Computed values

With r2SCAN+rVV10 with independent particles and r2SCAN+rVV10's gap, where absorption reaches 1 per μm, we obtain for GaTeI (Pnnm, No. 58) (gap: own, wavelength: 2000, thickness: 500) an optical absorption edge taken at α = 1 μm⁻¹ of 2.03 eV. With a calculation of effective masses (r2SCAN on HSE06's structure, without spin-orbit coupling), we obtain for CdCaSrO3 (C2/m, No. 12) an average hole effective mass of 1.71 m0, a conduction-band density of states effective mass of 0.34 m0, an electron effective mass in the lightest direction of 0.33 m0, a maximum directional electron effective mass of 0.37 m0, an energy of the next band above the CBM at the same k-point, relative to the CBM of 3.53 eV and a m*_DOS,h of 3.19 m0. With r2SCAN+rVV10 with independent particles and HSE06's gap, at long wavelengths, we obtain for Cs2Si2Se5 (C2/c, No. 15) an IPA birefringence Δn(0) in the static limit of 0.128 and a long-wavelength refractive index (IPA) of 2.14. With r2SCAN meta-GGA, we obtain for NiHoB4 (I4/mmm, No. 139) a bulk resistivity at room temperature of 32.1 μΩ·cm. With HSE06 hybrid DFT, we obtain for AlPS4 (I-4, No. 82) a calculated direct band gap of 3.75 eV. With r2SCAN meta-GGA, we obtain for PdNiBa2H5 (I4mm, No. 107) a volume per atom of 13.6 Å³ per atom. Calculations on CsGeCl3 (Cmc2_1, No. 36) with r2SCAN+rVV10 yield a volume per atom of 30.7 Å³ per atom. Calculations on SnZr2O5 (P2_1/c, No. 14) with r2SCAN meta-GGA yield a mass density of 5.93 g/cc, a ΔE vs. competing phases of 19 meV per atom and an atomization energy per atom of 6.74 eV/atom. Calculations on Cu2Ba3Si4 (P-62m, No. 189) with r2SCAN+rVV10 yield a volume per atom of 24.9 Å³ per atom. With r2SCAN+rVV10, averaged at 300 K, we obtain for Hg3Cs2Se4 (C222, No. 21) an average hole effective mass of 0.53 m0. With r2SCAN, for the best-conducting or the mean polarisation, we obtain for Ga4Ca (I4/mmm, No. 139) a lowest plasmon excitation energy (polarization-averaged or polarized along the best-conducting direction) of 13.44 eV. With HSE06 hybrid DFT, we obtain for TaSmO4 (C2/c, No. 15) (remark: 4f levels left out) a calculated direct band gap of 5.89 eV. Experiment gives it an optical gap of 3.68 eV (diffuse reflectance). Calculations on TaSeS (P3m1, No. 156) with r2SCAN+D4 yield a magnetic moment of 0.00 μB/atom. Calculations on PbHgSr (P6_3mc, No. 186) with r2SCAN with spin-orbit coupling yield a r2SCAN mean spin splitting at EF of 81 meV. With PET-MAD, anharmonic (SCPH), at 300 K, on a structure that the potential relaxed and DFT didn't, we obtain for AlRbSiO4 (F-43m, No. 216) (temperature: 300) a volume at 300 K from SCPH with a machine-learned potential of 16.41 Å³ per atom. Calculations on RbMgSb (P4/nmm) with evGW0 from PBE yield a minimum vertical QP gap in eigenvalue-only self-consistent GW with fixed W (evGW0) of 2.17 eV. Calculations on Ca2LaPd (Pnma) with r2SCAN meta-GGA yield a mass density of 4.19 g/cc, a ΔE vs. competing phases of 37 meV per atom, an atomization energy per atom of 3.45 eV/atom and a total density of states (TDOS) at EF of 0.99 per eV per atom. With r2SCAN meta-GGA, we obtain for ZnMg2TeO6 (P-1, No. 2) a clamped-ion permittivity ε∞ computed with the r2SCAN functional of 3.37. With Boltzmann equation in r2SCAN, we obtain for PbGa2O4 (Ama2) (temperature: 200) a Tr(κL)/3 at 200 K from DFT (r2SCAN) and the Boltzmann transport equation of 1.56 W/mK. Calculations on NaGeP (P6_3mc, No. 186) with DFT (PBE) yield a formation enthalpy of -0.28 eV/atom. Calculations on Tl4I4O3 (Cm, No. 8) with r2SCAN+rVV10 (remark: without LO-TO splitting) yield a highest-frequency Γ mode without LO–TO splitting of 758 cm⁻¹. With DFT (PBEsol), we obtain for Nb2BAs (P6_3/mmc, No. 194) a volume per atom of 14.6 Å³ per atom. Calculations on SnHg2Br6 (P-1, No. 2) with a learned potential, harmonic, on a structure that the potential relaxed and DFT didn't yield a lowest Γ-point optical phonon frequency from a machine-learned potential (negative if imaginary) of 10 cm⁻¹, a highest zone-centre mode wavenumber from an ML force field neglecting LO/TO splitting of 241 cm⁻¹, a lowest phonon frequency at cell-doubling wavevectors from a machine-learning potential (negative if imaginary) of -20 cm⁻¹, a most negative phonon frequency (MLIP, 0 if no imaginary modes) of -20 cm⁻¹ and a MLIP maximum phonon frequency of 257 cm⁻¹. With HSE06 hybrid DFT, we obtain for orthorhombic PbBr2 a calculated band-gap energy of 4.04 eV. As measured, PbBr2 (Pnma) has a band gap of 4.23 eV (from exciton spectrum). With r2SCAN meta-GGA, we obtain for YPt5Al2 (I4/mmm) a formation enthalpy of -1.14 eV/atom. Calculations on Hg2O (P-1, No. 2) with rev-vdW-DF2 yield a formation enthalpy of -0.23 eV/atom. With r2SCAN meta-GGA, we obtain for Au6Y (R-3, No. 148) (no spin) a formation enthalpy of -0.42 eV/atom. With HSE06 hybrid DFT, we obtain for BaRhIrP2 (P3121) a calculated direct band gap of 0.37 eV. With r2SCAN+rVV10, we obtain for TaKO3 (Pm-3m, No. 221) a largest principal effective mass of holes of 1.995 m0, a splitting between the top two valence bands at the VBM of 0.00 eV and an electron Fermi surface complexity factor of 7.6. Calculations on Tc2CaSi2 (I4/mmm, No. 139) with r2SCAN meta-GGA yield an incompressibility of 124 GPa. With HSE06 hybrid DFT, we obtain for TlBH4 (P4/nmm) a calculated direct band gap of 4.93 eV. Calculations on ScPO4 (Cmcm, No. 63) with r2SCAN meta-GGA yield a mass density of 3.29 g/cc, a ΔE vs. competing phases of 61 meV per atom and an atomization energy per atom of 6.23 eV/atom. Experimentally, ScPO4 (tetragonal, I41/amd) has a density of 3.7 g/cm³.